Calculated properties

Compound	Symmetry	System	Functional	Result	experimental value
rhombohedral cesium germanium bromide	-	under biaxial strain of +2% in the (0001) plane, other dimensions fixed	PBE	lowest zone-center optical phonon frequency (negative if imaginary) 16.38 cm-1	-
As2 Cd2 Sr1	P-3m1	-	PET-MAD-S 1.6 (machine-learned potential)	lowest zone-center optical phonon frequency (negative if imaginary) 61.62 cm-1	-
Ag1 Mo3	P2/m	-	PET-OMAD-S (machine-learned potential)	lowest zone-center optical phonon frequency (negative if imaginary) 57.55 cm-1	-
Pb1 S1 Se1 Zn1	R3m	-	MACE-MPA-0 (machine-learned potential)	lowest zone-center optical phonon frequency (negative if imaginary) 27.50 cm-1	-
cubic aluminum phosphide	-	biaxially strained by +1.5% in the (001) plane	r²SCAN	lowest zone-center optical phonon frequency (negative if imaginary) 428.0 cm-1	-
O4 Te1 Zn1	F-43m	-	MACE-MPA-0+D3(BJ) (machine-learned potential)	lowest zone-center optical phonon frequency (negative if imaginary) -99.17 cm-1	-
Co1 Ni1 Te2	P-3m1	-1% strain applied along the [0001] axis	PBE	lowest zone-center optical phonon frequency (negative if imaginary) 87.56 cm-1	-
InAlN2	R-3m	on the lattice of ScAlN2	PBE	lowest zone-center optical phonon frequency (negative if imaginary) 209.8 cm-1; ⟨ε_∞⟩ 6.914	-
Cu2 Li1	P6/mmm	-	PBEsol	lowest zone-center optical phonon frequency (negative if imaginary) -86.99 cm-1	-
hafnium nitride	P63/mmc	-	PET-MAD-S 1.6 (machine-learned potential)	lowest zone-center optical phonon frequency (negative if imaginary) 132.5 cm-1	-
B3 zinc oxide	-	under biaxial strain of +2% in the (111) plane, other dimensions fixed	PBEsol+D3(BJ)	lowest zone-center optical phonon frequency (negative if imaginary) 392.7 cm-1	-
hcp Cd	P63/mmc	+2% biaxial strain in the (0001) plane, other dimensions held	PBE	lowest zone-center optical phonon frequency (negative if imaginary) 30.91 cm-1	-
Ga1 Lu1 O3	C2/m	-	SevenNet-0+D3(BJ) (machine-learned potential)	lowest zone-center optical phonon frequency (negative if imaginary) 41.40 cm-1	-
4H-germanium	P63/mmc	biaxially strained by +2.25% in the (0001) plane	PBE+rVV10L	lowest zone-center optical phonon frequency (negative if imaginary) 43.87 cm-1	-
Al1 In1 Sb2	P-4m2	-	r²SCAN	lowest zone-center optical phonon frequency (negative if imaginary) 53.54 cm-1	-
Hg4 S1 Se2 Te1	P3m1	in the unit cell of Cd4SSe2Te	Stillinger-Weber (force field)	lowest zone-center optical phonon frequency (negative if imaginary) 29.33 cm-1	-
Al4 S1 Se3	P3m1	biaxially strained by -0.5% in the (0001) plane	PBE+D3(BJ)	lowest zone-center optical phonon frequency (negative if imaginary) 23.50 cm-1	-
rutile magnesium fluoride	-	-	PBEsol+D3(BJ)-ATM	lowest zone-center optical phonon frequency (negative if imaginary) 76.96 cm-1; ⟨ε_∞⟩ 2.043	electronic permittivity 1.9 (rutile)
CuPt-ordered InGaSb2	R3m	biaxially strained by +1% in the (0001) plane	PBEsol	lowest zone-center optical phonon frequency (negative if imaginary) 34.35 cm-1	-
SbI3	-	sheet	PET-MAD-S 1.6 (machine-learned potential)	lowest zone-center optical phonon frequency (negative if imaginary) 33.38 cm-1	-
L10 PdZn	-	+0.8% strain applied along the [001] axis	PET-MAD-S 1.6 (machine-learned potential)	lowest zone-center optical phonon frequency (negative if imaginary) 176.8 cm-1	-
hexagonal rubidium antimonide	-	-4.5% strain applied along the [1-100] axis	MACE-MPA-0 (machine-learned potential)	lowest zone-center optical phonon frequency (negative if imaginary) 28.14 cm-1	-
LaAl6	Pm-3m	-	PBEsol	lowest zone-center optical phonon frequency (negative if imaginary) -100.0 cm-1	-
Cu1 In1 S1 Se1	Pmm2	-2.25% strain applied along the [100] axis	r²SCAN	lowest zone-center optical phonon frequency (negative if imaginary) 55.56 cm-1	-